First-principles data

crystal & system & theory & remark & result \\
\hline
a-InGaZnO₄ cooled at a rate of 270 × 10¹² K/s & metal with a share of the trapped electrons at an O vacancy holding one H (charge -1; with two electrons trapped on metals) & HSE06 ΔSCF on r2SCAN geometries & not checked against measurements; a learned potential made the glass; without the cell's charged background, about 0.2 eV higher per unit of positive charge; most sites may ionize in a larger cell; some sites aren't minima in HSE06; most sites include a lasting rearrangement of the glass; most sites are probably less stable than at charge +1 & core-level In 3d binding-energy shift (relative to its element's mean in the defect-free film, mean over 28 sites where that is In) -0.41 eV; core-level In 3d binding-energy shift (relative to its element's mean in the defect-free film, lowest of 28 sites where that is In) -1.20 eV; core-level In 3d binding-energy shift (relative to its element's mean in the defect-free film, highest of 28 sites where that is In) 0.46 eV; core-level In 3d binding-energy shift (relative to its element's mean in the defect-free film, mean over the 10 sites where it's bonded to 3 O) -0.36 eV; core-level In 3d binding-energy shift (relative to its element's mean in the defect-free film, mean over the 9 sites where it's bonded to 4 O) -0.47 eV; core-level In 3d binding-energy shift (relative to its element's mean in the defect-free film, mean over the 7 sites where it's bonded to 5 O) -0.55 eV \\
amorphous In-Ga-O with In:Ga = 1:5 & In atom (with a share of the trapped electrons; neighbours O at 2.14, 2.16, 2.29 and 2.41 Å; nearest metal Ga at 2.66 Å; 1.81 Å from the defect) at an O vacancy (charge 0; the missing O was bonded to 1 In and 2 Ga; nearest metals In at 1.8 Å, Ga at 1.8 Å, Ga at 3.0 Å, Ga at 3.1 Å and Ga at 3.5 Å) & LAK ΔSCF on r2SCAN geometries & not checked against measurements; a learned potential made the glass & core-level In 3d binding-energy shift (relative to its element's mean in the defect-free film) -0.16 eV \\
amorphous In-Ga-O with In:Ga = 1:1 & In atom (neighbours O at 2.06, 2.08, 2.08, 2.17 and 2.18 Å; nearest metal In at 3.27 Å; 2.61 Å from the defect) at interstitial H (charge +1; as a hydroxyl; nearest metals In at 2.5 Å, In at 2.6 Å, In at 2.7 Å, Ga at 2.8 Å and Ga at 2.8 Å) & HSE06 ΔSCF on r2SCAN geometries & not checked against measurements; a learned potential made the glass; includes a lasting rearrangement of the glass; without the cell's charged background, about 0.2 eV higher per unit of positive charge & core-level In 3d binding-energy shift (relative to its element's mean in the defect-free film) 0.37 eV \\
amorphous In-Ga-O with In:Ga = 3:1 & In atom (neighbours O at 2.08, 2.13, 2.14 and 2.16 Å; H at 1.85 Å; nearest metal In at 3.26 Å; 1.85 Å from the defect) at an O vacancy holding one H (charge +1; as H on metal; the missing O was bonded to 4 In; nearest metals In at 1.9 Å, In at 2.3 Å, In at 2.6 Å, In at 2.8 Å and In at 3.3 Å) & HSE06 ΔSCF on r2SCAN geometries & not checked against measurements; a learned potential made the glass; without the cell's charged background, about 0.2 eV higher per unit of positive charge & core-level In 3d binding-energy shift (relative to its element's mean in the defect-free film) 0.35 eV \\
amorphous In-Ga-Zn oxide (In:Ga:Zn = 3:1:1) & In atom (with a share of the trapped electrons; neighbours O at 2.06, 2.14 and 2.15 Å; nearest metal In at 2.80 Å; 5.17 Å from the defect) at interstitial H (charge -1; as a hydroxyl; nearest metals Zn at 2.3 Å, In at 2.4 Å, In at 2.5 Å, In at 3.0 Å and In at 3.2 Å) & LAK ΔSCF on r2SCAN geometries & not checked against measurements; a learned potential made the glass; it may ionize in a larger cell; metals trap two of the electrons, and in HSE06 such forms are almost never as stable as charge +1; without the cell's charged background, about 0.2 eV higher per unit of positive charge & core-level In 3d binding-energy shift (relative to its element's mean in the defect-free film) -0.58 eV \\
a-Al₂O₃/a-In₃GaZn₂O₈ stack & In atom (bonded to 5 O at 2.20 to 2.46 Å and 1 Al at 2.89 Å; 1.8 Å from the defect's centre; 1.0 Å into the amorphous In3GaZn2O8 from the interface) at an O vacancy (charge 0; 0.6 Å into the amorphous In3GaZn2O8 from the interface) in a stack & r2SCAN ΔSCF on HSE06 geometries & atoms' shifts narrowly missed their lab check; one small model of the interface & core-level In 3d binding-energy shift (relative to the same atom without the defect) -0.47 eV \\
amorphous In-Zn-O with In:Zn = 5:1 & In atom (with a share of the trapped electrons; neighbours O at 2.16, 2.20, 2.21 and 2.22 Å; nearest metal In at 2.88 Å; 1.73 Å from the defect) at an O vacancy (charge 0; the missing O was bonded to 3 In; nearest metals In at 1.6 Å, In at 1.7 Å, In at 2.0 Å and In at 3.8 Å) & HSE06 ΔSCF on r2SCAN geometries & not checked against measurements; a learned potential made the glass & core-level In 3d binding-energy shift (relative to its element's mean in the defect-free film) 0.40 eV \\
amorphous In-Zn-O with In:Zn = 2:1 & In atom (neighbours O at 2.05, 2.07, 2.09, 2.18 and 2.24 Å; nearest metal Zn at 2.90 Å; 2.28 Å from the defect) at an O vacancy (charge +2; the missing O was bonded to 4 In; nearest metals In at 2.1 Å, In at 2.3 Å, In at 2.5 Å, In at 2.6 Å and In at 3.3 Å) & r2SCAN ΔSCF & not checked against measurements; a learned potential made the glass; without the cell's charged background, about 0.2 eV higher per unit of positive charge & core-level In 3d binding-energy shift (relative to its element's mean in the defect-free film) -0.07 eV \\
amorphous In-Ga-Zn-O (In:Ga:Zn = 4:1:1) & metal with a share of the trapped electrons at interstitial H (charge -1; with two electrons trapped on metals) & HSE06 ΔSCF on r2SCAN geometries & not checked against measurements; a learned potential made the glass; without the cell's charged background, about 0.2 eV higher per unit of positive charge; some sites may ionize in a larger cell; some sites aren't minima in HSE06; most sites include a lasting rearrangement of the glass; most sites are probably less stable than at charge +1 & core-level In 3d binding-energy shift (relative to its element's mean in the defect-free film, mean over 46 sites where that is In) -0.32 eV; core-level In 3d binding-energy shift (relative to its element's mean in the defect-free film, lowest of 46 sites where that is In) -1.06 eV; core-level In 3d binding-energy shift (relative to its element's mean in the defect-free film, highest of 46 sites where that is In) 0.64 eV; core-level In 3d binding-energy shift (relative to its element's mean in the defect-free film, mean over the 13 sites where it's bonded to 3 O) -0.06 eV; core-level In 3d binding-energy shift (relative to its element's mean in the defect-free film, mean over the 23 sites where it's bonded to 4 O) -0.45 eV; core-level In 3d binding-energy shift (relative to its element's mean in the defect-free film, mean over the 9 sites where it's bonded to 5 O) -0.40 eV \\
baddeleyite-type hafnium dioxide & indium-for-hafnium substitution adjacent to an indium-for-hafnium substitution, charge 0, atom: In with 7 O at 2.09 to 2.42 Å, part of the defect & PBEsol ΔSCF on r2SCAN geometries & such values missed their lab check, which had only other elements & core-level In 3d binding-energy shift (relative to In on Hf's site at charge -1) 0.54 eV \\
amorphous In-Zn-O with In:Zn = 1:2 & In atom (with a share of the trapped electrons; neighbours O at 2.18, 2.18 and 2.24 Å; nearest metal Zn at 2.56 Å; 1.91 Å from the defect) at an O vacancy holding one H (charge -1; as H on metal; the missing O was bonded to 2 In and 2 Zn; nearest metals Zn at 1.9 Å, In at 1.9 Å, Zn at 2.4 Å, In at 2.6 Å and Zn at 3.0 Å) & r2SCAN ΔSCF & not checked against measurements; a learned potential made the glass; it may ionize in a larger cell; metals trap two of the electrons, and in HSE06 such forms are almost never as stable as charge +1; without the cell's charged background, about 0.2 eV higher per unit of positive charge & core-level In 3d binding-energy shift (relative to its element's mean in the defect-free film) -0.44 eV \\
amorphous In-Ga-Zn oxide (In:Ga:Zn = 1:1:4) & In atom (with a share of the trapped electrons; neighbours O at 2.13, 2.13 and 2.18 Å; nearest metal Ga at 2.65 Å; 3.42 Å from the defect) at interstitial H (charge -1; as a hydroxyl; nearest metals Zn at 2.5 Å, Zn at 2.7 Å, Zn at 2.8 Å, Zn at 2.8 Å and Ga at 3.0 Å) & r2SCAN ΔSCF & not checked against measurements; a learned potential made the glass; metals trap two of the electrons, and in HSE06 such forms are almost never as stable as charge +1; without the cell's charged background, about 0.2 eV higher per unit of positive charge & core-level In 3d binding-energy shift (relative to its element's mean in the defect-free film) 0.13 eV \\
InP (indium(III) phosphide) & lithium-for-indium substitution, charge -2, atom: In with 4 P at 2.52 to 2.58 Å, 4.1 Å from the defect & r2SCAN ΔSCF & such values missed their lab check, which had only other elements; one k-point can split like atoms by about 0.3 eV & core-level In 3d binding-energy shift (relative to the perfect crystal) -0.57 eV; initial-state part of the In 3d shift (relative to the perfect crystal) -0.58 eV; final-state (screening) part of the In 3d shift (relative to the perfect crystal) 0.01 eV \\
amorphous In-Ga-Zn-O (In:Ga:Zn = 3:1:2) & metal atom (of those within 4 Å) whose 1s level changes most at an O vacancy (charge +2) & LAK ΔSCF on r2SCAN geometries & not checked against measurements; a learned potential made the glass; without the cell's charged background, about 0.2 eV higher per unit of positive charge; some sites aren't minima in HSE06; some sites include a lasting rearrangement of the glass & core-level In 3d binding-energy shift (relative to its element's mean in the defect-free film, mean over 17 sites where that is In) 0.45 eV; core-level In 3d binding-energy shift (relative to its element's mean in the defect-free film, lowest of 17 sites where that is In) -0.04 eV; core-level In 3d binding-energy shift (relative to its element's mean in the defect-free film, highest of 17 sites where that is In) 0.86 eV; core-level In 3d binding-energy shift (relative to its element's mean in the defect-free film, mean over the 11 sites where it's bonded to 5 O) 0.41 eV \\
amorphous In-Ga-Zn-O (In:Ga:Zn = 2:1:2) & In atom (neighbours O at 2.09, 2.12, 2.18 and 2.18 Å; H at 1.81 Å; nearest metal Zn at 2.87 Å; 1.81 Å from the defect) at interstitial H (charge -1; as H on metal; nearest metals In at 1.8 Å, Zn at 1.9 Å, Ga at 2.7 Å, Zn at 2.8 Å and In at 3.6 Å) & r2SCAN ΔSCF & not checked against measurements; a learned potential made the glass; usually not the lowest form at this charge; includes a lasting rearrangement of the glass; without the cell's charged background, about 0.2 eV higher per unit of positive charge & core-level In 3d binding-energy shift (relative to its element's mean in the defect-free film) 0.09 eV \\
amorphous In-Ga-Zn-O (In:Ga:Zn = 5:1:6) & metal with a share of the trapped electrons at an O vacancy (charge 0) & LAK ΔSCF on r2SCAN geometries & not checked against measurements; a learned potential made the glass; some sites may ionize in a larger cell; some sites include a lasting rearrangement of the glass & core-level In 3d binding-energy shift (relative to its element's mean in the defect-free film, highest of 26 sites where that is In) 0.16 eV; scatter (1σ) of the core-level In 3d binding-energy shift (over 26 sites where that is In) 0.28 eV; core-level In 3d binding-energy shift (relative to its element's mean in the defect-free film, mean over the 14 sites where it's bonded to 3 O) -0.34 eV; core-level In 3d binding-energy shift (relative to its element's mean in the defect-free film, mean over the 9 sites where it's bonded to 4 O) -0.34 eV; core-level In 3d binding-energy shift (relative to its element's mean in the defect-free film, mean over the 3 sites where it's bonded to 5 O) -0.18 eV; core-level Zn 2p binding-energy shift (relative to its element's mean in the defect-free film, mean over 9 sites where that is Zn) 0.04 eV \\
amorphous In2O3 & In atom (neighbours O at 2.06, 2.10, 2.16, 2.16 and 2.31 Å; nearest metal In at 3.13 Å; 2.87 Å from the defect) at interstitial H (charge +1; as a hydroxyl; nearest metals In at 2.6 Å, In at 2.7 Å, In at 2.8 Å, In at 2.9 Å and In at 2.9 Å) & LAK ΔSCF on r2SCAN geometries & not checked against measurements; a learned potential made the glass; without the cell's charged background, about 0.2 eV higher per unit of positive charge & core-level In 3d binding-energy shift (relative to its element's mean in the defect-free film) 0.26 eV \\
amorphous In-Ga-Zn-O (In:Ga:Zn = 2:1:3) & nearest metal to an H on metal at an O vacancy holding one H (charge -1; with two electrons trapped on metals) & LAK ΔSCF on r2SCAN geometries & not checked against measurements; a learned potential made the glass; without the cell's charged background, about 0.2 eV higher per unit of positive charge; most sites may ionize in a larger cell; some sites aren't minima in HSE06; some sites include a lasting rearrangement of the glass; most sites are probably less stable than at charge +1 & core-level In 3d binding-energy shift (relative to its element's mean in the defect-free film, mean over the 3 sites where it's bonded to 4 O and 1 H) -0.05 eV; core-level In 3d binding-energy shift (relative to its element's mean in the defect-free film, mean over the 5 sites where it's bonded to 5 O and 1 H) -0.22 eV; core-level Zn 2p binding-energy shift (relative to its element's mean in the defect-free film, mean over 11 sites where that is Zn) 0.18 eV; core-level Zn 2p binding-energy shift (relative to its element's mean in the defect-free film, lowest of 11 sites where that is Zn) -0.18 eV; core-level Zn 2p binding-energy shift (relative to its element's mean in the defect-free film, highest of 11 sites where that is Zn) 0.61 eV; core-level Zn 2p binding-energy shift (relative to its element's mean in the defect-free film, mean over the 8 sites where it's bonded to 3 O and 1 H) 0.27 eV \\
a-HfO₂/a-In₂O₃ stack & In atom (bonded to 4 O at 2.02 to 2.34 Å and 1 N at 2.17 Å; bonded to the added N; 2.2 Å into the amorphous In2O3 from the interface) at an O vacancy with 2 N in place of 2 O beside it (charge +3; spin moment 1 μB; 1.0 Å into the amorphous In2O3 from the interface) in a stack & r2SCAN ΔSCF on HSE06 geometries & atoms' shifts narrowly missed their lab check; one small model of the interface; the mean of any spin-split line; includes a wider rearrangement of the stack; an unsure alignment; atoms move off their sites; the defect has rebonded away from its first site & core-level In 3d binding-energy shift (relative to the mean line inside the amorphous In2O3 without the defect) 0.13 eV \\
amorphous In-Zn-O with In:Zn = 1:1 & In atom (with a share of the trapped electrons; neighbours O at 2.19, 2.23, 2.25, 2.36 and 2.62 Å; nearest metal Zn at 2.95 Å; 1.92 Å from the defect) at an O vacancy (charge 0; the missing O was bonded to 1 In and 3 Zn; nearest metals In at 1.9 Å, Zn at 2.0 Å, Zn at 2.3 Å, Zn at 2.4 Å and In at 2.9 Å) & HSE06 ΔSCF on r2SCAN geometries & not checked against measurements; a learned potential made the glass; it may ionize in a larger cell & core-level In 3d binding-energy shift (relative to its element's mean in the defect-free film) -0.58 eV \\
amorphous In-Ga-Zn oxide (In:Ga:Zn = 10:1:1) & In atom (neighbours O at 2.08, 2.12, 2.13 and 2.25 Å; H at 1.76 Å; nearest metal In at 3.14 Å; 1.76 Å from the defect) at an O vacancy holding one H (charge +1; as H on metal; the missing O was bonded to 2 In and 1 Ga; nearest metals In at 1.8 Å, In at 2.2 Å, Ga at 2.8 Å, In at 3.2 Å and In at 3.6 Å) & LAK ΔSCF on r2SCAN geometries & not checked against measurements; a learned potential made the glass; without the cell's charged background, about 0.2 eV higher per unit of positive charge & core-level In 3d binding-energy shift (relative to its element's mean in the defect-free film) 0.36 eV \\
amorphous HfO2 on amorphous InGaZnO4 & In atom (bonded to 5 O at 2.03 to 2.26 Å; 3.2 Å from the defect's centre; 0.2 Å into the amorphous InGaZnO4 from the interface) at an O vacancy (charge +2; 1.9 Å into the amorphous HfO2 from the interface) in a stack & r2SCAN ΔSCF on HSE06 geometries & atoms' shifts narrowly missed their lab check; one small model of the interface; includes a wider rearrangement of the stack; atoms move off their sites; the defect has rebonded away from its first site & core-level In 3d binding-energy shift (relative to the same atom without the defect) 0.12 eV \\
amorphous In-Ga-Zn-O (In:Ga:Zn = 1:2:1) & In atom (neighbours O at 2.07, 2.08, 2.08, 2.10 and 2.63 Å; nearest metal Ga at 2.97 Å; 2.81 Å from the defect) at interstitial H (charge +1; as a hydroxyl; nearest metals Ga at 2.3 Å, Ga at 2.4 Å, In at 2.8 Å, Ga at 2.9 Å and In at 3.0 Å) & LAK ΔSCF on r2SCAN geometries & not checked against measurements; a learned potential made the glass; includes a lasting rearrangement of the glass; without the cell's charged background, about 0.2 eV higher per unit of positive charge & core-level In 3d binding-energy shift (relative to its element's mean in the defect-free film) 0.52 eV \\
amorphous In-Zn-O with In:Zn = 1:3 & In atom (with a share of the trapped electrons; neighbours O at 2.03, 2.15 and 2.17 Å; nearest metal Zn at 2.50 Å; 1.77 Å from the defect) at an O vacancy with one H 3.4 Å away (charge -1; as H on metal; the missing O was bonded to 4 Zn; the metals nearest to the vacant site are In at 1.8 Å, Zn at 1.9 Å, Zn at 1.9 Å, Zn at 2.7 Å and Zn at 3.1 Å) & HSE06 ΔSCF on r2SCAN geometries & not checked against measurements; a learned potential made the glass; it may ionize in a larger cell; metals trap two of the electrons, and in HSE06 such forms are almost never as stable as charge +1; without the cell's charged background, about 0.2 eV higher per unit of positive charge & core-level In 3d binding-energy shift (relative to its element's mean in the defect-free film) -0.36 eV \\